Ca₄O₂₀Si₄Sn₃Ti (P1̄, #2)
functional: r2SCAN meta-GGA
volume per atom: 12.1 Å^3/atom

Ce₅N₈Sm₃ (R3̄m, #166)
functional: r2SCAN meta-GGA
volume per atom: 16.2 Å^3/atom